Computed values

With LAK ΔSCF on r2SCAN geometries, we obtain for an O atom (of a hydroxyl; neighbours Ga at 2.06 Å (which has 5 O), Zn at 2.07 Å (4 O), In at 2.36 Å (5 O); H at 0.976 Å; 0.98 Å from the defect) at an O vacancy holding two H (charge +2; as one H on metal and a hydroxyl; the missing O was bonded to 1 In, 1 Ga and 1 Zn; nearest metals Ga at 2.1 Å, Zn at 2.5 Å, In at 2.7 Å, Zn at 3.3 Å and Ga at 3.5 Å) in a-In–Ga–Zn–O with cation ratio In:Ga:Zn = 1:3:6 (remark: a learned potential made the glass; without the cell's charged background, about 0.2 eV higher per unit of positive charge) a core-electron binding energy shift ΔCEBE of O 1s from the O mean in the defect-free film of 1.56 eV.